Computed values

We ran HSE06 + transition-state theory with a kT/h prefactor on a Si_3≡C• defect near the interface of SiO2 on the polar faces of 4H-SiC (0.8 Å into the 4H-SiC from interface 2, the C face, (000-1), of 4H-SiC against SiO2, total charge +1, reaction: C-H → bare C + H on a nearby anion) (remark: one path at one site in one model; the products have a lower arrangement; this method missed its lab check) and found that its log10 kr (s⁻¹, ZPE-corrected, T = 125 °C) is 7.6 and its log10 kr (s⁻¹, ZPE-corrected, T = 400 °C) is 10.0.

When an unbroken Si–O bond near the interface of HfO2/SiO2 on (110) silicon (1.0 Å into the amorphous SiO2 from interface 1, the upper (110) face of Si against SiO2, total charge 0, reaction: among the atoms of Si-O + H2, a step that breaks H-H and forms O-H and Si-H) is calculated with RPBE + transition-state theory with a kT/h prefactor (remark: one path at one site in one model; a more direct path may be much lower; may include a change elsewhere in the stack; not checked against measurements), the log10 kr (s⁻¹, ZPE-corrected, T = 125 °C) is 9.3 and the log10 kr (s⁻¹, ZPE-corrected, T = 400 °C) is 11.0.

When a Si dangling bond (backed by three Si, a centre of the Pb family) near the interface of Si0.75Ge0.25(110)/SiO2 interface with Si0.75Ge0.25 pseudomorphically strained to Si (0.9 Å into the Si0.75Ge0.25 from interface 1, total charge 0, reaction: Si• + H2S → Si-SH + H) is calculated with r2SCAN+rVV10 + transition-state theory with a kT/h prefactor (remark: one path at one site in one model; the bonds that change differ from those named; the released atom ends up bonded, not free; the products have a lower arrangement; not checked against measurements), the log10 kr (s⁻¹, ZPE-corrected, T = 125 °C) is 7.8 and the log10 kr (s⁻¹, ZPE-corrected, T = 400 °C) is 10.1.